Computed values

Calculations on Sc₃Cu₄ (I4/mmm) (+0.8% equibiaxial strain in (001)) with SevenNet-0 (machine-learned potential) yield an E_strained − E_unstrained of 0.400 meV atom⁻¹ and a mean in-plane stress σ∥ (positive = tensile) of 0.493 GPa. Calculations on NiAs-type MgTe (P63/mmc) (+3% biaxial strain in the (0001) plane) with PET-OMAD-S (machine-learned potential) yield an E_strained − E_unstrained of 13.40 meV atom⁻¹ and a mean in-plane stress σ∥ (positive = tensile) of 2.663 GPa. Calculations on MoWN₄ (P6̄m2) (+3% biaxial strain parallel to (112̄0), zero out-of-plane strain) with CHGNet 0.3.0 (machine-learned potential) yield an E_strained − E_unstrained of 31.80 meV atom⁻¹ and a mean in-plane stress σ∥ (positive = tensile) of 16.28 GPa. Calculations on La₂Sn₂O₇ pyrochlore ([001], [110] shear strain component = +2.25%) with r²SCAN yield an E_strained − E_unstrained of 2.031 meV atom⁻¹ and a tangential stress of 2.055 GPa. With PET-OMat-S (machine-learned potential), we obtain for IrCo₃Ni (Imm2) (+2% equibiaxial strain in (010)) an E_strained − E_unstrained of 7.059 meV atom⁻¹ and a mean in-plane stress σ∥ (positive = tensile) of 4.680 GPa. With MEAM (force field), we obtain for omega-Ti (+1% [0001] uniaxial strain) an E_strained − E_unstrained of 0.457 meV atom⁻¹ and a uniaxial stress σ (positive in tension) of 1.125 GPa. Calculations on TaAs₂ (C2/m) (+1% equibiaxial strain in (001)) with PET-OMat-S+D3(BJ) (machine-learned potential) yield an E_strained − E_unstrained of 3.256 meV atom⁻¹ and a mean in-plane stress σ∥ (positive = tensile) of 2.881 GPa. Calculations on PbCd₂STe₂ (Imm2) (+1.5% equibiaxial strain in (001)) with PET-OMAD-S (machine-learned potential) yield an E_strained − E_unstrained of 1.259 meV atom⁻¹ and a mean in-plane stress σ∥ (positive = tensile) of 0.391 GPa. With PET-MAD-S 1.6 (machine-learned potential), we obtain for NaFeAlH6 (P312) (+1.5% biaxial strain in the (0001) plane) an E_strained − E_unstrained of 2.247 meV atom⁻¹ and a mean in-plane stress σ∥ (positive = tensile) of 2.630 GPa. With GGA-PBEsol, we obtain for antiperovskite Ba3SnO (Pm-3m) (-3% biaxial strain in the (001) plane) an E_strained − E_unstrained of 16.96 meV atom⁻¹ and a mean in-plane stress σ∥ (positive = tensile) of -3.095 GPa. With EAM (force field), we obtain for Co₃Ni₃Cu₂ (Pmn2₁) ([010], [100] shear strain component = +0.75%) an E_strained − E_unstrained of 0.109 meV atom⁻¹ and a tangential stress of 0.414 GPa. Calculations on Ba₃SSe₂ (Immm) ([001], [100] shear strain component = +4.5%) with PET-OMAD-S (machine-learned potential) yield an E_strained − E_unstrained of 8.425 meV atom⁻¹ and a tangential stress of 1.776 GPa. With PET-MAD-S 1.6 (machine-learned potential), we obtain for Mo₃Al₂C (P4₁32) (uniaxial ε_[111] = +1.6%, ε⊥ = 0) an E_strained − E_unstrained of 4.130 meV atom⁻¹ and a uniaxial stress σ (positive in tension) of 6.133 GPa. With EAM (force field), we obtain for WPd₂Pt (I4/mmm) (+3% equibiaxial strain in (001)) an E_strained − E_unstrained of 9.096 meV atom⁻¹ and a mean in-plane stress σ∥ (positive = tensile) of 2.639 GPa. With SevenNet-0+D3(BJ) (machine-learned potential), we obtain for ZnIn₂Se₄ (R3m) (+3% equibiaxial strain in (0001)) an E_strained − E_unstrained of 10.82 meV atom⁻¹ and a mean in-plane stress σ∥ (positive = tensile) of 2.148 GPa. With MACE-MPA-0 (machine-learned potential), we obtain for anatase TiO₂ (uniaxial ε_[100] = -1.5%, ε⊥ = 0) an E_strained − E_unstrained of 2.448 meV atom⁻¹ and a uniaxial stress σ (positive in tension) of -4.492 GPa. Calculations on Cr4CoNiB4 (Pmmm) (+2% biaxial strain in the (100) plane, other dimensions held) with MACE-MPA-0 (machine-learned potential) yield an E_strained − E_unstrained of 13.80 meV atom⁻¹ and a mean in-plane stress σ∥ (positive = tensile) of 11.89 GPa. Calculations on Sc₂Ni₂Ge₃ (Cmcm) (-1.5% biaxial strain parallel to (001), zero out-of-plane strain) with PET-OMat-S (machine-learned potential) yield an E_strained − E_unstrained of 6.174 meV atom⁻¹ and a mean in-plane stress σ∥ (positive = tensile) of -4.271 GPa. With PET-MAD-S 1.6+D3(BJ) (machine-learned potential), we obtain for In₄GaB₂P₇ (Imm2) (+3% biaxial strain parallel to (010), zero out-of-plane strain) an E_strained − E_unstrained of 19.48 meV atom⁻¹ and a mean in-plane stress σ∥ (positive = tensile) of 4.887 GPa. Calculations on Ge3Si3N8 (R3) (+3% uniaxial strain along [0001], other dimensions held) with r²SCAN yield an E_strained − E_unstrained of 13.85 meV atom⁻¹ and a uniaxial stress σ (positive in tension) of 14.19 GPa. With PET-OMat-S (machine-learned potential), we obtain for W2Mo2Ni (P1) (+1.5% biaxial strain in the (001) plane) an E_strained − E_unstrained of 4.523 meV atom⁻¹ and a mean in-plane stress σ∥ (positive = tensile) of 3.091 GPa. Calculations on Mg4La4N4SO3 (Cm) (+3% biaxial strain in the (001) plane) with GGA-PBEsol yield an E_strained − E_unstrained of 8.023 meV atom⁻¹ and a mean in-plane stress σ∥ (positive = tensile) of 2.545 GPa. With PET-OMat-S (machine-learned potential), we obtain for RhN2 (Pnnm) (+1.6% uniaxial strain along [010]) an E_strained − E_unstrained of 4.111 meV atom⁻¹ and a uniaxial stress σ (positive in tension) of 8.475 GPa. Calculations on Cu₃Se₂ (R32) (+1.2% equibiaxial strain in (0001)) with PET-OMAD-S (machine-learned potential) yield an E_strained − E_unstrained of 1.132 meV atom⁻¹ and a mean in-plane stress σ∥ (positive = tensile) of 0.993 GPa. With PET-MAD-S 1.6 (machine-learned potential), we obtain for Sc2ZnSb4 (P-4m2) (-1.6% biaxial strain in the (001) plane) an E_strained − E_unstrained of 4.140 meV atom⁻¹ and a mean in-plane stress σ∥ (positive = tensile) of -1.728 GPa. With GFN1-xTB (tight binding), we obtain for Al₂B₆N₅P₃ (P3m1) (+2% [11̄00] uniaxial strain) an E_strained − E_unstrained of 3.056 meV atom⁻¹ and a uniaxial stress σ (positive in tension) of 4.938 GPa. With r²SCAN, we obtain for Ge6Se5Te (C2/m) (+1% uniaxial strain along [010], other dimensions held) an E_strained − E_unstrained of 0.657 meV atom⁻¹ and a uniaxial stress σ (positive in tension) of 1.053 GPa. With PET-OMat-S+D3(BJ) (machine-learned potential), we obtain for Cd₃MgS₂Te₂ (Pmm2) (-1.6% equibiaxial strain in (100)) an E_strained − E_unstrained of 3.245 meV atom⁻¹ and a mean in-plane stress σ∥ (positive = tensile) of -1.097 GPa. Calculations on Li₂AgAsSeS₃ (Cm) (-1.2% equibiaxial strain in (100)) with r²SCAN yield an E_strained − E_unstrained of 1.783 meV atom⁻¹ and a mean in-plane stress σ∥ (positive = tensile) of -1.024 GPa. Calculations on Y₂NiAl₄Ge₂ (I4/mmm) (-3.6% equibiaxial strain in (110)) with PET-OMat-S (machine-learned potential) yield an E_strained − E_unstrained of 33.33 meV atom⁻¹ and a mean in-plane stress σ∥ (positive = tensile) of -8.592 GPa. With PET-MAD-S 1.6 (machine-learned potential), we obtain for Sc₂S₂Se (Immm) ([001], [100] shear strain component = +3%) an E_strained − E_unstrained of 2.797 meV atom⁻¹ and a tangential stress of 1.317 GPa. With GGA-PBEsol, we obtain for La3LuSc2O9 (P3m1) (-3% biaxial strain in the (0001) plane, other dimensions held) an E_strained − E_unstrained of 31.59 meV atom⁻¹ and a mean in-plane stress σ∥ (positive = tensile) of -12.76 GPa.